Simulation summary

According to PBEsol on r2SCAN geometries, dissolved Mn in Mo2N (I41/amd) (rich limits set by the pure elements or spontaneous vacancies, ignoring other compounds) (remark: the same calculation in r2SCAN missed its lab check; the host's order may not be its lowest; the perfect host can distort, which makes this less sure; may not be converged with the cell's size; this route is in doubt) has a Q (V_Mo mechanism, equilibrium, Mo-rich, from the most stable site) of 3.00 eV and an activation energy for Mo-vacancy-mediated diffusion at equilibrium under N-rich conditions, referenced to the most stable site of 2.70 eV.

At the HISS + one-dimensional multiphonon theory with HSE06 coupling level, a B substitutional on Al in AlN (total magnetic moment 1 μB for q = +1 and 0 μB for q = 0) (remark: the carrier changes its orbital on the way; from an extrapolated curve; such values missed their lab check badly, and real capture can be far faster) shows a direct multiphonon hole capture cross-section at 300 K, charge state 0 of 7.4e-18 cm².

According to RPBE//rev-vdW-DF2, Si adatom on Ru(0001) (remark: the same calculation in rev-vdW-DF2 missed its lab check) has a formation energy relative to SiH4(g) and H2(g) of -0.85 eV.

According to B3LYP-D4/C-PCM, the first intermediate in the aqueous cleavage of the Sb-O bond of Sb(OH)2-OSb(OH)2 (a cluster model of the native oxide of a III-V compound of Sb) by HF with H3O⁺ (3 further explicit waters, etchant at 1 mol/L, its parts already together, associative path; at this point: adduct) has a Sb–O_LG distance (LG: leaving group) of 2.021 Å, a new Sb–F bond length of 2.131 Å and an angle between the newly formed bond and the leaving-group bond of 87 °.

At the CCSD(T)//PBE0-D3(BJ) level, the gas-phase reaction TiCp2Br2 → TiCp2Br + Br shows an enthalpy of bond dissociation at 298 K of 262.9 kJ/mol.

At the r2SCAN on HSE06 geometries level, a defect pair of a F substitutional on C and a N substitutional on C in 4H-SiC (4H polytype, charge +1, spin 1/2, on the hexagonal site of C and the quasi-cubic site of C, about C1 symmetry, nucleus: C with 4 Si at 1.88 Å, 4.93 Å from the atom with the most spin) (remark: this charge is never the stable one; in a test radical the isotropic part was over 25% off the all-electron value) shows an A_iso(¹³C) of 35.9 MHz and a ¹³C anisotropic hyperfine parameter b (A∥ = a + 2b) of 3.01 MHz.

According to HSE06 on r2SCAN geometries, an O atom (neighbours Ga at 1.78 Å (which has 4 O), Zn at 1.94 Å (4 O), Zn at 2.00 Å (3 O); 2.73 Å from the defect) at an O vacancy holding one H (charge +1; as H on metal; the missing O was bonded to 1 In, 1 Ga and 2 Zn; nearest metals Zn at 1.6 Å, In at 2.2 Å, Zn at 2.6 Å, Ga at 3.1 Å and In at 3.4 Å) in amorphous InGaZnO4 (cooled at 270 K/ps) (remark: such values missed their lab check; a learned potential made the glass; includes a lasting rearrangement of the glass) has a NQCC C_Q for ¹⁷O of 4.41 MHz and a quadrupolar asymmetry parameter ηQ of 0.67.

According to r2SCAN+rVV10//rev-vdW-DF2, gaseous ZrC17H34O6 in the saturated vapor over solid Zr2(C8H13O3)2(OiPr)6 (C8H13O3 has SMILES CC([O-])=CC(=O)OC(C)(C)C) (P-1 phase, molecular solid, 2 formula units in each primitive cell) (remark: the same calculation in rev-vdW-DF2 missed its lab check on differences between like compounds; melting and decomposition are ignored; a very soft mode may overstate the entropy and pressure) has a mole fraction x at the 1 Torr vapor-pressure temperature of 0.46.

At the LAK on r2SCAN geometries level, a Ga atom (bonded to 5 O at 1.88 to 2.04 Å) in amorphous Ga2O3 (quenched structure 1, no defects) (remark: such values missed their lab check; a learned potential made the glass; the sign means little, as η is near 1) shows a ⁷¹Ga QCC (C_Q) of -4.9 MHz.

According to PBE0-D3(BJ)//ωB97X-D3(BJ), the gas-phase ion-pair formation e⁻ + Ni(CO)2(SMe2) → Ni(CO)2⁻ + Me2S⁺ + e⁻ (remark: not checked against measurements; the double hybrid and the other functionals disagree) has a thermochemical onset at 0 K of 8.94 eV.

According to rev-vdW-DF2//r2SCAN+rVV10, the etch step *PtBr + *Br → PtBr2(g) (the Pt is an adatom, and takes Br from the terrace) on Pt(111) with 3.7×10¹⁴ cm⁻² Br adsorbed on the terrace (1.07 nm² surface cell) (remark: not checked against measurements; its electronic state is in doubt; other bonds change too; the saddle may be that of another motion) has an activation energy of 0.10 eV and an energy barrier of the back reaction from the adsorbed products of 0.55 eV.

At the transition-state theory with Eckart tunneling on ωB97M-V//ωB97X-D3(BJ) level, gas-phase ligand exchange between Co(CH2CHCH2)(CO)3 and SiH2Cl2 to form CoH(CO)3 and SiHCl2CH2CHCH2 (remark: not checked against measurements; part of the path wasn't followed, so the barrier may be higher) shows a common logarithm of the limiting high-pressure reaction probability per collision at 100 °C of -19.5, a common logarithm of the limiting high-pressure reaction probability per collision at 200 °C of -16.6, a common logarithm of the limiting high-pressure reaction probability per collision at 300 °C of -14.7 and a common logarithm of the limiting high-pressure reaction probability per collision at 400 °C of -13.3.